Calculated properties

crystal & symmetry & functional & distance from selenium to the closest atom in its first coordination shell [Å] & longest center-to-vertex distance in the Se coordination polyhedron [Å] \\
\hline
In2Ga2Se3Te & Cm & PBE+D3(BJ) & 2.478 & 2.677 \\
MoW$_{3}$TeSe$_{7}$ & Pm & PBE+D3(BJ) & 2.504 & 2.657 \\
ordered PbS$_{0.5}$Se$_{0.5}$ & P2/m & DFT-PBEsol & 3.023 & 3.052 \\
CdZnSe2 & Cm & DFT-PBEsol & 2.430 & 2.642 \\
Mo3VS7Se & Cm & PBE+D3(BJ) & 2.469 & 2.515 \\
elemental selenium & C2/m & DFT (r2SCAN) & 2.617 & 3.138 \\
Sn$_{4}$Cd$_{2}$S$_{3}$Se$_{3}$ & P2/m & DFT-PBEsol & 2.741 & 2.983 \\
MnCdSe$_{2}$ & Cm & DFT-PBEsol & 2.488 & 2.636 \\
ordered CdS$_{0.125}$Se$_{0.875}$ & Pm & DFT-PBEsol & 2.627 & 2.652 \\
Ga$_{3}$In$_{3}$S$_{2}$Se$_{4}$ & Cm & PBE+D3(BJ) & 2.501 & 2.629 \\
Bi$_{2}$Sb$_{2}$Se$_{3}$Te$_{3}$ & C2/m & DFT-PBEsol & 2.744 & 3.147 \\
In4Te2SeS & Cm & DFT-PBE & 2.661 & 2.661 \\